DFT results

gaseous AlH2(SiH3), name: dihydrido(silyl)aluminium by ωB97M-V without VV10//ωB97X-D3(BJ) (remark: not checked against measurements) -> mean static electronic polarizability volume α′ 9.52 Å^3
gaseous AlCl3(PMe3), name: trichloro(trimethylphosphine)aluminium by ωB97M-V without VV10//ωB97X-D3(BJ) (remark: not checked against measurements) -> mean static electronic polarizability volume α′ 18.9 Å^3
gaseous WO2Br, name: bromodioxotungsten by ωB97M-V without VV10//ωB97X-D3(BJ) (remark: not checked against measurements) -> mean static electronic polarizability volume α′ 9.62 Å^3
gaseous RhCp(C2Me2)(CO), name: (2-butyne)(carbonyl)(cyclopentadienyl)rhodium by ωB97M-V without VV10//ωB97X-D3(BJ) (remark: not checked against measurements) -> mean static electronic polarizability volume α′ 22.4 Å^3
gaseous NbO2(OH), name: hydroxodioxoniobium by ωB97M-V without VV10//ωB97X-D3(BJ) (remark: not checked against measurements) -> mean static electronic polarizability volume α′ 6.74 Å^3
gaseous AlH3(NMe3), name: trihydrido(trimethylamine)aluminium by ωB97M-V without VV10//ωB97X-D3(BJ) (remark: not checked against measurements) -> mean static electronic polarizability volume α′ 11.9 Å^3
gaseous GaCl2(NSi2H6), name: dichloro(disilylamido)gallium by ωB97M-V without VV10//ωB97X-D3(BJ) (remark: not checked against measurements) -> mean static electronic polarizability volume α′ 16.7 Å^3
gaseous BCl(OEt), name: chloro(ethoxo)boron by ωB97M-V without VV10//ωB97X-D3(BJ) (remark: not checked against measurements) -> mean static electronic polarizability volume α′ 9.33 Å^3
gaseous [GaI3]2, name: gallium triiodide dimer by ωB97M-V without VV10//ωB97X-D3(BJ) (remark: not checked against measurements) -> mean static electronic polarizability volume α′ 39.7 Å^3
gaseous SiMe2(NH2)2, name: diaminodimethylsilane by ωB97M-V without VV10//ωB97X-D3(BJ) (remark: not checked against measurements) -> mean static electronic polarizability volume α′ 10.4 Å^3
gaseous Pt(CO)4, name: tetracarbonylplatinum by ωB97M-V without VV10//ωB97X-D3(BJ) (remark: not checked against measurements) -> mean static electronic polarizability volume α′ 14.3 Å^3
gaseous Sc(MeCp)3, name: tris(methylcyclopentadienyl)scandium by ωB97M-V without VV10//ωB97X-D3(BJ) (remark: not checked against measurements) -> mean static electronic polarizability volume α′ 33.1 Å^3
gaseous SnMe3, name: trimethyltin by ωB97M-V without VV10//ωB97X-D3(BJ) (remark: not checked against measurements) -> mean static electronic polarizability volume α′ 12.9 Å^3
gaseous RuI4, name: ruthenium tetraiodide by ωB97M-V without VV10//ωB97X-D3(BJ) (remark: not checked against measurements) -> mean static electronic polarizability volume α′ 29.5 Å^3
gaseous ZnMe(tBu), name: (tert-butyl)(methyl)zinc by ωB97M-V without VV10//ωB97X-D3(BJ) (remark: not checked against measurements) -> mean static electronic polarizability volume α′ 13.7 Å^3
gaseous HfCl3(NMe2), name: trichloro(dimethylamido)hafnium by ωB97M-V without VV10//ωB97X-D3(BJ) (remark: not checked against measurements) -> mean static electronic polarizability volume α′ 17.2 Å^3
gaseous GeF4(NCMe), name: (acetonitrile)tetrafluorogermanium by ωB97M-V without VV10//ωB97X-D3(BJ) (remark: not checked against measurements) -> mean static electronic polarizability volume α′ 8.64 Å^3
gaseous Mg(NH2)2, name: diamidomagnesium by ωB97M-V without VV10//ωB97X-D3(BJ) (remark: not checked against measurements) -> mean static electronic polarizability volume α′ 6.69 Å^3
gaseous PO2Cl, name: chlorodioxophosphorus by ωB97M-V without VV10//ωB97X-D3(BJ) (remark: not checked against measurements) -> mean static electronic polarizability volume α′ 6.05 Å^3
gaseous HfCpH, name: (cyclopentadienyl)hydridohafnium by ωB97M-V without VV10//ωB97X-D3(BJ) (remark: not checked against measurements; a ground state's spin is unsure; spin-contaminated; a structure keeps a stray imaginary mode) -> mean static electronic polarizability volume α′ 16.9 Å^3
gaseous RhClBr2, name: dibromochlororhodium by ωB97M-V without VV10//ωB97X-D3(BJ) (remark: not checked against measurements; a ground state's spin is unsure) -> mean static electronic polarizability volume α′ 14.8 Å^3
gaseous TiCl3(NMe2), name: trichloro(dimethylamido)titanium by ωB97M-V without VV10//ωB97X-D3(BJ) (remark: not checked against measurements) -> mean static electronic polarizability volume α′ 17.2 Å^3
gaseous Nb(NEt2)2, name: bis(diethylamido)niobium by ωB97M-V without VV10//ωB97X-D3(BJ) (remark: not checked against measurements) -> mean static electronic polarizability volume α′ 26.8 Å^3
gaseous In(allyl), name: (allyl)indium by ωB97M-V without VV10//ωB97X-D3(BJ) (remark: not checked against measurements; a structure keeps a stray imaginary mode) -> mean static electronic polarizability volume α′ 13.0 Å^3
gaseous BCl(OH), name: chloro(hydroxo)boron by ωB97M-V without VV10//ωB97X-D3(BJ) (remark: not checked against measurements) -> mean static electronic polarizability volume α′ 5.55 Å^3
gaseous GaMe2(OCH2CF3), name: dimethyl(2,2,2-trifluoroethoxo)gallium by ωB97M-V without VV10//ωB97X-D3(BJ) (remark: not checked against measurements) -> mean static electronic polarizability volume α′ 12.5 Å^3
gaseous Zn(OH)(dmap), name: (1-dimethylamino-2-propoxo)(hydroxo)zinc by ωB97M-V without VV10//ωB97X-D3(BJ) (remark: not checked against measurements) -> mean static electronic polarizability volume α′ 15.0 Å^3
gaseous SnF2, name: tin difluoride by ωB97M-V without VV10//ωB97X-D3(BJ) (remark: not checked against measurements) -> mean static electronic polarizability volume α′ 5.59 Å^3
gaseous VO(OMe), name: methoxooxovanadium by ωB97M-V without VV10//ωB97X-D3(BJ) (remark: not checked against measurements) -> mean static electronic polarizability volume α′ 7.77 Å^3
gaseous AlEt2Cl, name: chlorodiethylaluminium by ωB97M-V without VV10//ωB97X-D3(BJ) (remark: not checked against measurements) -> mean static electronic polarizability volume α′ 13.4 Å^3
gaseous TiCpH3, name: (cyclopentadienyl)trihydridotitanium by ωB97M-V without VV10//ωB97X-D3(BJ) (remark: not checked against measurements) -> mean static electronic polarizability volume α′ 13.9 Å^3
gaseous CMe2, name: dimethylcarbon by ωB97M-V without VV10//ωB97X-D3(BJ) (remark: not checked against measurements; a ground state's spin is unsure) -> mean static electronic polarizability volume α′ 6.43 Å^3